Relaxed structures from a DFT study of the aqueous cleavage of the Ge-O bond of GeH(SiH3)2-OH (a cluster model of SiGe) by water; 3 further explicit waters

They can include metastable forms and fragments. Learned potentials proposed many of the starting structures.

The reactants' complex (1 Ge, 16 H, 5 O and 2 Si atoms, singlet), relaxed in B3LYP-D4 in a continuum of water:
24
pbc="F F F"
Si -0.678 2.931 1.832
Ge 0.915 1.614 0.61
Si 0.377 1.308 -1.712
O 0.999 -0.039 1.417
O -1.524 -1.05 1.648
O 0.439 -2.678 -1.844
O 2.323 -1.861 -0.056
O -2.006 -1.926 -0.891
H -2.008 2.272 1.775
H -0.262 3.06 3.252
H -0.781 4.284 1.226
H 2.355 2.139 0.784
H -0.996 0.76 -1.851
H 0.439 2.624 -2.402
H 1.34 0.378 -2.355
H 0.088 -0.418 1.522
H -2.132 -0.313 1.815
H -1.739 -1.356 0.729
H 1.143 -2.388 -1.207
H 0.651 -2.223 -2.673
H 2.605 -2.575 0.536
H 1.86 -1.202 0.529
H -1.12 -2.175 -1.264
H -2.289 -1.164 -1.42

The products' complex (1 Ge, 16 H, 5 O and 2 Si atoms, singlet), relaxed in B3LYP-D4 in a continuum of water:
24
pbc="F F F"
Si 1.329 0.464 -1.781
Ge -0.716 1.505 -1.067
Si -0.413 3.479 0.267
O 0.793 -3.109 -0.119
O -1.606 -2.211 -1.045
O -0.582 0.107 2.413
O 1.613 -1.405 1.847
O -1.683 0.295 -0.073
H 2.222 0.238 -0.617
H 1.052 -0.835 -2.443
H 2.018 1.364 -2.744
H -1.651 1.765 -2.266
H 0.53 3.2 1.38
H 0.147 4.565 -0.579
H -1.714 3.921 0.831
H -1.684 -1.286 -0.683
H -0.081 -2.801 -0.476
H -2.354 -2.697 -0.666
H -1.122 -0.393 3.043
H 0.218 -0.458 2.252
H 1.342 -2.014 1.112
H 2.265 -0.81 1.446
H 1.393 -3.096 -0.88
H -1.315 0.212 0.845

An intermediate (1 Ge, 16 H, 5 O and 2 Si atoms, singlet), relaxed in B3LYP-D4 in a continuum of water:
24
pbc="F F F"
Si 0.588 -3.219 -0.711
Ge 0.136 -0.922 -0.234
Si 1.812 0.45 0.794
O 0.65 -0.263 -2.255
O -0.796 -1.345 1.693
O -0.134 2.191 -2.005
O -1.873 0.952 2.17
O -1.578 2.357 0.076
H 0.898 -3.928 0.555
H 1.753 -3.302 -1.627
H -0.595 -3.844 -1.354
H -1.243 -0.376 -0.594
H 2.453 -0.346 1.872
H 2.832 0.824 -0.217
H 1.21 1.671 1.379
H 1.587 -0.311 -2.505
H -0.227 -1.621 2.429
H -1.249 -0.468 1.965
H -0.719 2.28 -1.137
H 0.394 0.726 -2.248
H -2.826 0.888 2.33
H -1.769 1.546 1.309
H 0.609 2.801 -1.884
H -1.912 3.257 0.2
